tetragonal Pd5Au4Al4 intermetallic (I4/m, tetragonal) was studied in r2SCAN, where its Re(ε) at 633 nm equals -8.3 and its imaginary dielectric function ε_2(633 nm) equals 14.

Within r2SCAN, orthorhombic ScMg3Au2 intermetallic (Pmc21, orthorhombic) is found to have a Re(ε) at 633 nm of -12 and an imaginary dielectric function ε_2(633 nm) of 19.

Within r2SCAN, monoclinic Zn2GaAl2 intermetallic (C2/m, monoclinic) is found to have a Re(ε) at 633 nm of -44 and an imaginary dielectric function ε_2(633 nm) of 24.

Within r2SCAN, orthorhombic BaCaPtSi3 (barium calcium platinum silicide) (Fmmm, orthorhombic) is found to have a Re(ε) at 633 nm of 2.5 and an imaginary dielectric function ε_2(633 nm) of 9.3.

orthorhombic RhPd3Pt4 intermetallic (Immm, orthorhombic) was studied in r2SCAN, where its Re(ε) at 633 nm equals -25 and its imaginary dielectric function ε_2(633 nm) equals 17.

Within r2SCAN, Mg3Zn7Ga2 (R-3m) is found to have a Re(ε) at 633 nm of -27 and an imaginary dielectric function ε_2(633 nm) of 30.

Within r²SCAN+rVV10, tetragonal BaMnZnP (barium manganese zinc phosphide) (P4/nmm, tetragonal) is found to have a Re(ε) at 633 nm of 0.49 and an imaginary dielectric function ε_2(633 nm) of 8.3.

orthorhombic DyReB4 (dysprosium rhenium boride) (Pbam, orthorhombic) was studied in r2SCAN, where its Re(ε) at 633 nm equals 8.0 and its imaginary dielectric function ε_2(633 nm) equals 16.

Within r²SCAN+U+rVV10, tetragonal rubidium tetrachlorochromate(II) (I4/mmm, tetragonal) is found to have a Re(ε) at 633 nm of 2.0 and an imaginary dielectric function ε_2(633 nm) of 0.05.

orthorhombic Pd2PtGe2 (palladium platinum germanide) (Cmc21, orthorhombic) was studied in r2SCAN, where its Re(ε) at 633 nm equals -3.6 and its imaginary dielectric function ε_2(633 nm) equals 20.

tetragonal ScAu2In intermetallic (P4/mmm, tetragonal) was studied in r2SCAN, where its Re(ε) at 633 nm equals -7.1 and its imaginary dielectric function ε_2(633 nm) equals 14.

Within r2SCAN, trigonal CaLaPd2P2 (calcium lanthanum palladium phosphide) (P-3m1, trigonal) is found to have a Re(ε) at 633 nm of 3.2 and an imaginary dielectric function ε_2(633 nm) of 9.8.